First-principles data

* HZO (Pc), Sr$_\text{Hf}$, polar orthorhombic phase, alternating Hf/Zr (001) layers, charge state 0: DFT (r2SCAN) QTAIM charge of a single O atom 4.7 Å away from the defect centre -1.37 e
* Ti2N (P42/mnm), Zn on Ti's site: RPBE on r2SCAN geometries (remark: not checked against measurements) heat of solution of zinc (references: bulk Zn and bulk Ti) 3.03 eV
* Ir(100) with a 1,5-cyclooctadiene adlayer, 1.19 nm² cell, cod: 1,5-cyclooctadiene: rev-vdW-DF2 (remark: not checked against measurements) average E$_{ads}$ at 0.8 adsorbates/nm², negative for exothermic adsorption -2.84 eV, average E$_{ads}$ at 1.7 adsorbates/nm², negative for exothermic adsorption -2.80 eV, average E$_{ads}$ at 3.4 adsorbates/nm², negative for exothermic adsorption -2.11 eV
* nitrided SiO2 on 4H-SiC(11-20), interstitial H (charge -1; 2.4 Å into the amorphous SiO2 from the interface; nearest its centre are H at 0.0 Å, Si at 1.4 Å and Si at 2.2 Å) in a stack: PBEsol on HSE06 geometries (remark: atoms' shifts narrowly missed their lab check; one small model of the interface) defect-induced O 1s core-level binding-energy shift without final-state effects, for an individual atom 2.5 Å from the defect centre -0.38 eV, defect-induced O 1s core-level binding-energy shift without final-state effects, for an individual atom 3.3 Å from the defect centre -0.12 eV, defect-induced Si 2p core-level binding-energy shift without final-state effects, for an individual atom 3.4 Å from the defect centre -0.14 eV, initial-state contribution to the defect-induced Si 2p binding-energy shift ΔE$_{B}$ of an individual atom 3.5 Å from the defect center (algebraically lower of 2 distinct shifts at that distance) -0.52 eV, defect-induced chemical shift of the silicon 2p binding energy (initial state, one atom, higher-valued of 2 environments at 3.5 Å from the defect centre) -0.22 eV, defect-induced N 1s core-level binding-energy shift without final-state effects, for an individual atom 3.5 Å from the defect centre -0.42 eV
* Ba+W co-substituted Hf$_{0.5}$Zr$_{0.5}$O$_{2}$ with the tetragonal P42/nmc structure (cation-site fractions: 6.25% Ba, 6.25% W), no applied stress, one SQS realization with cell contents Hf$_{14}$Zr$_{14}$Ba$_{2}$W$_{2}$O$_{64}$: DFT-PBEsol (remark: the same calculation in r2SCAN+rVV10 missed its lab check; the tetragonal cell is distorted, and is tetragonal only on average) relative energy with respect to the ferroelectric Pca2_1 phase -15.9 meV per formula unit
* extra Ir atom in borophosphosilicate glass at a 3:2:14 ratio of B to P to Si, q = +2 e, Fermi level in mid-gap, arithmetic mean over the global-minimum sites of the cells: r2SCAN+rVV10 on r2SCAN geometries (remark: not checked against measurements; the glass is a bond-switching model) dissolution energy relative to bulk Ir 6.98 eV, solution energy relative to a free Ir atom -0.59 eV
* Zr–O bond-breaking reaction with two HF in aqueous etching of ZrO$_{2}$, modeled by the Zr(OH)$_{3}$-OZr(OH)$_{3}$ cluster, 3 extra explicit H2O, [preassociated etchant] = 1 M, via initial coordination of the entering group to the metal: ωB97M-V/SMD//B3LYP-D4 (remark: this method missed its lab check; includes the metal's uptake of water; the metal may hold too few waters; forms with a further bridge, which can be much lower, were left out) ΔG‡(TS1) vs. separated reactants (Zr–F formation, 25 °C) -66.6 kJ/mol, ΔG of the second intermediate vs. separated reactants (bond intact, new ligand other than H2O on the metal, 25 °C) -139.4 kJ/mol, relative Gibbs energy of the third transition state (Zr-F bond formation, 25 °C, separated reactants = 0) -107.0 kJ/mol, G$_{rel}$ of intermediate 3 (bond intact, new non-H2O ligand on metal, zero at separated reactants, 25 °C) -184.7 kJ/mol
* bond-breaking step HCOOH* → COOH* + hydrogen adatom on ruthenium (0001) with a preadsorbed PF$_{3}$ density of 2.9 nm⁻², lateral cell area: 1.02 nm²: RPBE//rev-vdW-DF2 (remark: any barrier to entering the layer is left out) apparent activation barrier, referenced to the gas-phase reactant 0.52 eV
* amorphous Ga-Zn-O with Ga:Zn = 1:2, Zn atom (bonded to 4 O; 3.31 Å from the defect) at interstitial H (charge +1; as a hydroxyl; nearest metals Ga at 2.5 Å, Zn at 2.5 Å, Zn at 2.8 Å, Ga at 3.0 Å and Zn at 3.3 Å): DFT (r2SCAN) (remark: not checked against measurements; a learned potential made the glass; includes a lasting rearrangement of the glass; without the cell's charged background, about 0.2 eV higher per unit of positive charge; with the core hole its sign may differ) initial-state contribution to the Zn 1s binding energy shift from the average over Zn atoms in the defect-free film -0.16 eV, Zn 1s binding energy shift in the initial-state approximation, relative to the same atom without the defect 0.14 eV
* HCOOH(a) → HCO(a) + OH(a) on Mo(110) precovered with 1.7 × 10¹⁴ C$_{6}$H$_{6}$/cm², lateral cell area: 1.75 nm²: rev-vdW-DF2 transition-state C–O bond length for the bond being broken 1.84 Å, absolute value of the transition-state imaginary frequency, frozen slab 344 1/cm, net Bader charge on the adsorbate in the activated complex -1.18 e, zero-point energy correction to the forward activation energy -0.06 eV
* silicon (Fd$\bar{3}$m), O_i at the Frank partial (vacancy type), Burgers vector 1/3⟨111⟩, line along ⟨110⟩, fault plane (111), core structure: 5/7 ring, with every atom fourfold, one defect per 15.4 Å of line: DFT (r2SCAN) d$_{min}$(O–X) in bulk, X = any neighboring atom, charge state 0 1.61 Å, Löwdin charge of O in the bulk, charge state 0 -0.81 e, relaxation volume Ω$_{rel}$ in the bulk for charge state 0 12.3 Å³
* a-In–Ga–Zn–O with cation ratio In:Ga:Zn = 3:2:1, O atom (bonded to 2 In and 1 Ga; to 2 In and 2 Ga without the defect; 3.10 Å from the defect) at an O vacancy holding one H (charge -1; as H on metal; the missing O was bonded to 2 In, 1 Ga and 1 Zn; nearest metals Ga at 1.6 Å, In at 2.1 Å, In at 2.2 Å, Zn at 2.9 Å and Zn at 3.0 Å): LAK on r2SCAN geometries (remark: such values missed their lab check; a learned potential made the glass; it may ionize in a larger cell; metals trap two of the electrons, and in HSE06 such forms are almost never as stable as charge +1) ¹⁷O QCC (C_Q) 5.15 MHz